{"compound": "non-crystalline In-Ga oxide of metal composition In:Ga = 1:5", "system": "O atom (bonded to 3 Ga; 3.79 Å from the defect) at interstitial H (charge +1; as a hydroxyl; nearest metals Ga at 2.4 Å, Ga at 2.5 Å, Ga at 2.6 Å, Ga at 2.8 Å and Ga at 3.1 Å)", "method": "r²SCAN", "remark": "not checked against measurements; a learned potential made the glass; includes a lasting rearrangement of the glass; without the cell's charged background, about 0.2 eV higher per unit of positive charge; with the core hole its sign may differ", "O 1s binding energy shift without final-state effects, relative to the O average in the defect-free film [eV]": 0.16, "ΔE_B(O 1s, initial state) with respect to the same site in the defect-free cell [eV]": -0.02}
{"compound": "non-crystalline Ga-Zn oxide of metal composition Ga:Zn = 5:1", "system": "O atom (bonded to 2 Ga and 1 Zn; 3.43 Å from the defect) at interstitial H (charge -1; as a hydroxyl; nearest metals Ga at 2.2 Å, Zn at 2.5 Å, Ga at 2.5 Å, Ga at 2.7 Å and Ga at 3.1 Å)", "method": "r²SCAN", "remark": "not checked against measurements; a learned potential made the glass; metals trap two of the electrons; includes a lasting rearrangement of the glass; without the cell's charged background, about 0.2 eV higher per unit of positive charge; with the core hole its sign may differ", "O 1s binding energy shift without final-state effects, relative to the O average in the defect-free film [eV]": -0.07, "ΔE_B(O 1s, initial state) with respect to the same site in the defect-free cell [eV]": -0.07}
{"compound": "amorphous mixed oxide of indium, gallium and zinc in the atomic proportions 2:3:1", "system": "O atom (bonded to 3 In and 1 Zn; 2.81 Å from the defect) at an O vacancy (charge +2; the missing O was bonded to 2 In, 1 Ga and 1 Zn; nearest metals In at 2.1 Å, Ga at 2.2 Å, In at 2.3 Å, Zn at 2.6 Å and In at 3.2 Å)", "method": "r²SCAN", "remark": "not checked against measurements; a learned potential made the glass; without the cell's charged background, about 0.2 eV higher per unit of positive charge; with the core hole its sign may differ", "O 1s binding energy shift without final-state effects, relative to the O average in the defect-free film [eV]": -0.22, "ΔE_B(O 1s, initial state) with respect to the same site in the defect-free cell [eV]": 0.04}
{"compound": "amorphous mixed oxide of indium, gallium and zinc in the atomic proportions 1:4:1", "system": "O atom (bonded to 1 In and 3 Ga; 2.77 Å from the defect) at an O vacancy holding two H (charge 0; as two H on metals; the missing O was bonded to 3 Ga and 1 Zn; nearest metals Ga at 1.7 Å, Ga at 2.0 Å, Ga at 2.4 Å, Zn at 2.7 Å and Ga at 3.5 Å)", "method": "r²SCAN", "remark": "not checked against measurements; a learned potential made the glass; with the core hole its sign may differ", "O 1s binding energy shift without final-state effects, relative to the O average in the defect-free film [eV]": -0.10, "ΔE_B(O 1s, initial state) with respect to the same site in the defect-free cell [eV]": 0.01}
{"compound": "amorphous In-Zn oxide (In:Zn = 1:3)", "system": "O atom (bonded to 1 In and 3 Zn; 3.53 Å from the defect) at an O vacancy (charge 0; the missing O was bonded to 1 In and 3 Zn; nearest metals Zn at 1.5 Å, Zn at 1.5 Å, In at 2.1 Å, Zn at 2.5 Å and Zn at 3.0 Å)", "method": "r²SCAN", "remark": "not checked against measurements; a learned potential made the glass; it may ionize in a larger cell; with the core hole its sign may differ", "O 1s binding energy shift without final-state effects, relative to the O average in the defect-free film [eV]": 0.28, "ΔE_B(O 1s, initial state) with respect to the same site in the defect-free cell [eV]": -0.01}
{"compound": "Ga2O3 with an amorphous structure", "system": "O atom (bonded to 3 Ga; 3.44 Å from the defect) (the lower in shift of 2 such) at an O vacancy (charge +2; the missing O was bonded to 3 Ga; nearest metals Ga at 2.1 Å, Ga at 2.2 Å, Ga at 3.0 Å, Ga at 3.1 Å and Ga at 3.3 Å)", "method": "r²SCAN", "remark": "not checked against measurements; a learned potential made the glass; without the cell's charged background, about 0.2 eV higher per unit of positive charge; with the core hole its sign may differ", "O 1s binding energy shift without final-state effects, relative to the O average in the defect-free film [eV]": 0.14, "ΔE_B(O 1s, initial state) with respect to the same site in the defect-free cell [eV]": 0.30}
{"compound": "amorphous mixed oxide of indium, gallium and zinc in the atomic proportions 1:3:6", "system": "O atom (neighbours Zn at 1.95 Å (which has 4 O), Zn at 1.96 Å (4 O), Zn at 2.01 Å (4 O), Zn at 2.11 Å (4 O); 2.0 Å from the defect) at an O vacancy (charge +2; the missing O was bonded to 1 Ga and 3 Zn; nearest metals Zn at 2.0 Å, Zn at 2.1 Å, Zn at 2.1 Å, Ga at 2.5 Å and Zn at 3.2 Å)", "method": "r²SCAN", "remark": "not checked against measurements; a learned potential made the glass; without the cell's charged background, about 0.2 eV higher per unit of positive charge; with the core hole its sign may differ", "O 1s binding energy shift without final-state effects, relative to the O average in the defect-free film [eV]": 0.45, "ΔE_B(O 1s, initial state) with respect to the same site in the defect-free cell [eV]": 1.05}
{"compound": "non-crystalline In-Zn oxide of metal composition In:Zn = 1:2", "system": "O atom (bonded to 1 In and 3 Zn; 3.76 Å from the defect) (the higher in shift of 2 such) at an O vacancy (charge 0; the missing O was bonded to 1 In and 3 Zn; nearest metals Zn at 1.7 Å, In at 2.4 Å, Zn at 2.4 Å, Zn at 2.7 Å and Zn at 3.0 Å)", "method": "r²SCAN", "remark": "not checked against measurements; a learned potential made the glass; with the core hole its sign may differ", "O 1s binding energy shift without final-state effects, relative to the O average in the defect-free film [eV]": 0.49, "ΔE_B(O 1s, initial state) with respect to the same site in the defect-free cell [eV]": 0.20}
{"compound": "InGaZnO4 with an amorphous structure", "system": "O atom (bonded to 2 In and 2 Zn; 3.22 Å from the defect) at an O vacancy with one H 3.5 Å away (charge -1; as H on metal; the missing O was bonded to 3 In and 1 Ga; the metals nearest to the vacant site are In at 1.6 Å, In at 1.8 Å, In at 2.2 Å, Zn at 3.5 Å and Ga at 3.6 Å)", "method": "r²SCAN", "remark": "not checked against measurements; a learned potential made the glass; metals trap two of the electrons, and in HSE06 such forms are almost never as stable as charge +1; without the cell's charged background, about 0.2 eV higher per unit of positive charge; with the core hole its sign may differ", "O 1s binding energy shift without final-state effects, relative to the O average in the defect-free film [eV]": 0.32, "ΔE_B(O 1s, initial state) with respect to the same site in the defect-free cell [eV]": -0.05}